First-principles data

| Formula | System | Method | Remark | Y 3d5/2 BE shift from the substrate signal [eV] |
|---|---|---|---|---|
| pristine bixbyite-type Y2O3(111) | surface Y atom (bonded to 5 O, and to O of the adsorbate; 1.2 Å below the adsorbate-free surface's top heavy atom; one of 2 alike) beside intact adsorbed HCOOH, coverage = 0.52/nm2 | HSE06 ΔSCF on r²SCAN+rVV10 geometries | its lab check passed, but had no case like this; at best metastable, as a reacted form is lower; less sure for a transition metal in a compound | 0.24 |